Simulation summary

| crystal | space group | system | theory | ionization potential [eV] |
|---|---|---|---|---|
| CaPb(BO3)2 | R-3, No. 148 | (10-14) facet | r2SCAN | 6.63 |
| EuYBiAuO6 | P-1, No. 2 | (210) facet | r2SCAN | 5.45 |
| Na4CdO3 | P-1 | (1-10) surface | r2SCAN+rVV10 | 3.33 |
| Hg3As4O12Cl2 | R-3, No. 148 | (0001) facet | r2SCAN+rVV10 | 8.48 |
| Cs2KScF6 | Fm-3m, No. 225 | (110) facet | r2SCAN | 7.66 |
| manganous oxide | P6_3/mmc, No. 194 | (10-10) facet | r2SCAN+U | 4.48 |
| Be7B2C3 | P63mc | (10-10) surface | r2SCAN | 3.58 |
| BiThPaO6 | Imm2, No. 44 | (110) facet | r2SCAN | 6.21 |
| NaFe2CrOF8 | Pnma, No. 62 | (110) facet | r2SCAN+U | 6.72 |
| scandium oxide bromide | P4/nmm, No. 129 | (001) facet | r2SCAN+D4 | 7.54 |
| rock-salt strontium monoselenide | Fm-3m, No. 225 | (100) facet | r2SCAN | 4.75 |
| Rb2ScInF6 | Fm-3m, No. 225 | (111) facet | r2SCAN | 4.60 |
| HfSnF6 | R-3, No. 148 | (01-12) facet | r2SCAN | 7.10 |
| Ba2ZnSb2 | Ibam, No. 72 | (010) facet | r2SCAN | 2.94 |
| nickelous sulfate | Cmcm, No. 63 | (112) facet | r2SCAN+U | 7.90 |
| BiGeTe3 | R-3, No. 148 | (0001) facet | r2SCAN+rVV10 | 5.24 |
| B2O3 | Pbcn | (110) surface | r2SCAN | 8.24 |
| Na3PbTi2(CN2)6 | P-31m, No. 162 | (11-20) facet | r2SCAN | 4.25 |
| magnesium dimolybdate | P2_1/c, No. 14 | (001) facet | r2SCAN+rVV10 | 7.71 |
| manganous sulfide | R-3m, No. 166 | (0001) facet | r2SCAN+rVV10 | 5.93 |
| CsBH4 | F-43m | (100) surface | r2SCAN | 6.70 |
| La2MoO6 | I-42m | (103) surface | r2SCAN | 6.76 |
| InSn2Sb | Pmmn, No. 59 | (001) facet | r2SCAN+rVV10 | 4.24 |
| ZnThO3 | Pnma, No. 62 | (100) facet | r2SCAN | 5.48 |
| BeCN2 | Cmc2_1, No. 36 | (110) facet | r2SCAN | 5.91 |
| NaCaBiO4 | Pnma | (112) surface | r2SCAN | 5.71 |
| MgSnSb2 | I-42d | (110) surface | r2SCAN+rVV10 | 5.06 |
| BeAlBO4 | Pc | (010) surface | r2SCAN | 7.21 |
| ClF5 | Cmc21 | (110) surface | r2SCAN | 9.41 |
| AlO(OH) | Pmn21 | (010) surface | r2SCAN | 5.19 |
| BeGeO3 | Cmcm, No. 63 | (011) facet | r2SCAN | 7.10 |
| Rb3TlAt4 | R-3m | (01-18) surface | r2SCAN+rVV10 | 5.30 |